DFT results

Crystal  Space group  System  Functional  Remark  Result
α-cristobalite SiO$_{2}$(101) slab with single (Q3) silanols at a coverage of 4.9 nm⁻²  -  O atom (in GeH3O3; bonded to O and Ge) of the adsorbed product of the step O-GeH3* + O3 → O-GeH2(OOOH)* (earlier: Ge2H6 binds at O-H and loses GeH3 as GeH4; GeH3 = germyl), coverage 0.61 × 10¹⁴ cm⁻²  r²SCAN+rVV10  the product may have lower forms  bond length d(O-O) 1.45 Å; d(O–Ge) 1.80 Å; height along the surface normal, measured from the adsorbate-free slab's topmost heavy atom 2.1 Å
a-HfO$_{2}$ between two Ti$_{3}$AlC(001) contacts  -  Al atom (bonded to 1 O at 1.90 Å and 7 Ti at 2.61 to 3.11 Å; 3.2 Å from the defect's centre; in the electrode's outer plane) at Al on Hf's site (2.9 Å into the amorphous HfO2 from the electrode's outer plane) in a stack  r²SCAN ΔSCF  atoms' shifts narrowly missed their lab check; one small model of the interface; includes a wider rearrangement of the stack; the stack's own moments are left out; the frozen core made Al's shifts 12% off in test molecules  Al 2p core-level shift relative to the same atom in the defect-free structure 0.89 eV
Nb$_{2}$O$_{5}$ in the amorphous state  -  reaction Nb-O + H2 → Nb-H + H-O of one molecule with one Nb-O bond, attack at Nb 5-fold coordinated by O, leaving O 2-fold coordinated by Nb with a 99° bond angle, one 1.88 Å bond chosen for low TS and product energies  r²SCAN+rVV10  not checked against measurements; a learned potential made the glass; the search is unsure in glasses with a metal  energy of the pre-reaction complex relative to the gas-phase molecule and the bare glass 0.48 eV
Al substituting for Mo at the coincidence interface of tetragonal MoSi2(110) with β-Si3N4(0001)  -  one solute atom per 0.53 nm², matched at 3:1 surface cells, rotated by 29.9°, Si3N4 strained by 3.1% and 2.8%  DFT (r2SCAN)  not checked against measurements; an idealized interface, with no sites tried inside the Si3N4  ΔE$_{seg}$ for the lowest-energy segregation site, bulk MoSi$_{2}$ substitutional reference (negative = attractive) -3.26 eV
reaction Rh(C2H4)2(Cp)* → Rh(C2H4)2* + (Cp)* on Rh(111) precovered with 3.8 NH per nm²  -  in-plane cell area 1.57 nm²  rev-vdW-DF2  this method missed its lab check on clean surfaces' barriers; any barrier to entering the layer is left out; only an estimate, as no saddle converged  apparent activation energy relative to the gas-phase reactant 0.06 eV
surface dissociation step CO(ad) → C(ad) + O(ad) on HfN(100), Hf/N termination  -  -  RPBE//rev-vdW-DF2  not checked against measurements  reaction energy E$_{rxn}$, non-interacting separate adsorbates -0.10 eV
gas-phase dissociative ionization e⁻ + NbF5(NCMe) → NbF4(NCMe)⁺ + F + 2 e⁻  -  NCMe: acetonitrile  r²SCAN-D4//ωB97X-D3(BJ)  not checked against measurements  thermochemical threshold at 0 K 12.12 eV
bare TiN(100)  -  Al atom (in C4H10AlO; bonded to O and C, and to 2 N and 2 Ti of the surface) of the adsorbed product of the step AlMe2(OiPr) → AlMe(OiPr)* + Me*, coverage 0.86 per nm²  PBEsol ΔSCF on r²SCAN+rVV10 geometries  not checked against measurements; the program warned about the relaxation's electronic state; the product may have lower forms  core-level Al 2p3/2 binding-energy shift (relative to Al bonded to O and 2 C in gaseous AlMe2(OiPr), after adding the adsorbate-free surface's work function) -2.53 eV
monoclinic zirconium dioxide  P2$_{1}$/c, no. 14  lithium incorporated on the zirconium sublattice, charge -2, spin 1/2, about C1 symmetry, nucleus: O with 3 Zr at 2.03 to 2.18 Å, 2.85 Å from the atom with the most spin  hybrid DFT (HSE06)  this charge is never the stable one  local p-channel spin population (PAW-sphere projection) 0.027 electrons
dicobalt silicide  Pnma, no. 62  randomly distributed O interstitials, 12.0 per 100 host sites, ferromagnetic initial configuration  DFT-PBEsol  any ferromagnetism of this host is weak, and may not be real  average local moment magnitude 0.43 μ_B; largest local magnetic moment magnitude 1.20 μ_B
interstitial H near the interface of amorphous HfO2 on amorphous Al2O3  -  1.9 Å into the amorphous Al2O3 from interface 1, bonded to 1 O at charge +1, bonded to 2 Al at charge -1, Fermi level at the VBM of amorphous HfO2, against H2 molecules  HISS  one site in one model; not converged with the cell's size; not checked against measurements  formation energy (q = -1) 4.89 eV
MgAl2O4  Fd-3m  spinel structure, in tension along [100], other stresses relaxed  DFT (r2SCAN)  this method missed its lab check; in r2SCAN an instability sets in before the peak  ideal tensile strength (first maximum of the true stress) 26.1 GPa; ideal strength normalized by Young's modulus 0.153